{"formula": "La2Bi4O9", "sg": "C2", "xc": "r²SCAN+rVV10", "shear modulus [GPa]": 32, "Young's modulus [GPa]": 85}
{"formula": "MoO3", "sg": "P6_3, hexagonal", "xc": "r²SCAN+U", "shear modulus [GPa]": 38, "Young's modulus [GPa]": 89}
{"formula": "Ni3Pt7B", "sg": "Cmcm, orthorhombic", "xc": "DFT-r2SCAN", "shear modulus [GPa]": 61, "Young's modulus [GPa]": 169}
{"formula": "SrIr2P2", "sg": "P3_221, trigonal", "xc": "DFT-r2SCAN", "shear modulus [GPa]": 59, "Young's modulus [GPa]": 155}